First-principles data

Within r2SCAN+rVV10, 1,3-dimethylimidazol-2-ylidene adsorbed on amorphous SiO2 with 4.1 OH per nm² (coverage 0.69 per nm², reacted: C5H9N2 (with H from the surface, unbound)) (remark: this method missed its lab check; one small patch, and a learned potential made the glass; the surface is metastable, as it has a lower form; other products may be lower) is found to have a reaction energy for chemisorption from the gas, with reaction at the surface (negative = exothermic) of -2.22 eV. Within ωB97M-V//r2SCAN+rVV10, PCl3 adsorbed on Si(100)-(2×1), with one OH and one H on each dimer, and every OH on the same side of the row (coverage 0.85 per nm², reacted: split into PCl2 (on Si) and Cl (on Si), 1 P-Cl bond opened) (remark: not checked against measurements; other products may be lower) is found to have a reaction energy for chemisorption from the gas, with reaction at the surface (negative = exothermic) of -1.31 eV. F2 adsorbed on fluorinated monoclinic HfO2(-111), with 18.3 F per nm² (coverage 0.76 per nm², reacted: split into 2 × F (on Hf), 1 F-F bond opened) was studied in ωB97M-V//r2SCAN+rVV10 (remark: not checked against measurements; the surface is metastable, as it has a lower form; other products may be lower), where its reaction energy for chemisorption from the gas, with reaction at the surface (negative = exothermic) equals -3.15 eV.